First-principles data

As₂In₃Sb (Cmc2₁, no. 36) by DFT-PBEsol → lowest Γ-point phonon frequency excluding acoustic modes (imaginary reported as negative) 29.10 cm⁻¹, lattice thermal conductivity at 300 K, averaged over x, y and z 8.307 W/m-K, direction-averaged lattice contribution to the thermal conductivity at 300 K with every element isotopically pure 8.320 W/m-K
In5Ga2Sb3As4 (R3m) by CHGNet 0.3.0 (machine-learned potential) (remark: without LO-TO splitting) → top zone-centre optical mode 162 cm⁻¹
Sc₄SnTe₇ (P-3m1, no. 164) by rVV10 → c33 48.46 GPa, c44 13.52 GPa, Poisson's ratio (Hill) 0.267
Bi₂CaO₆Sn (R3, no. 146) by MACE-MPA-0 (machine-learned potential) → arithmetic mean of the Voigt and Reuss shear moduli 23.21 GPa, Young's modulus (Voigt–Reuss–Hill average) 63.29 GPa, c11 136.1 GPa, c12 96.95 GPa, c13 38.00 GPa, c33 105.4 GPa
MgZn3TeSe3 (Pm) by DFT-PBEsol (remark: doubtful) → average electronic part of the relative permittivity 7.106, static refractive index n(0) averaged over directions 2.666
Al₄C₂Fe₃MnY₂ (Fmmm, no. 69) by MACE-MPA-0 (machine-learned potential) → formation energy -0.37 eV atom⁻¹
Mn2PtGe (P4/mmm) by DFT-PBEsol → DOS near EF (about ±0.2 eV) 0.725 states/eV per atom, Fermi velocity averaged over the Fermi surface 2.718 10⁵ m/s, spin polarization P close to the Fermi level -4.46 %, highest spin magnetic moment among all atomic sites 2.498 μB
GaInN₄ZnZr (Pm, no. 6) by DFT-PBEsol → lowest Γ-point phonon frequency excluding acoustic modes (imaginary reported as negative) 95.25 cm⁻¹
CaCuAgIn (F-43m) by DFT-PBEsol → lowest Γ-point phonon frequency excluding acoustic modes (imaginary reported as negative) 71.98 cm⁻¹
As₂Ca₃PRbZn (Pmm2, no. 25) by r²SCANh → calculated energy gap 0.92 eV
F₆GaInMn (P312, no. 149), (0001) plane strained biaxially by -1.5% by DFT-PBEsol (remark: without LO-TO splitting) → top zone-centre optical mode 489 cm⁻¹
Co₃Hf₂In₃Zn₃Zr (Imm2, no. 44) by r²SCAN+rVV10 → formation energy -0.16 eV atom⁻¹
H₆OsTh (R-3m, no. 166) by DFT-PBEsol → bulk modulus B 111 GPa
CdHg₄Te₅ (R3m, no. 160) by DFT-HSE06 → mean atomic volume 35.3 Å³/atom
V3AuCu (I4mm) by r²SCAN+SOC → mean atomic volume 13.6 Å³/atom
Y2RuFeZn (Imm2) by PET-OMat-S (machine-learned potential) → bulk modulus B 98 GPa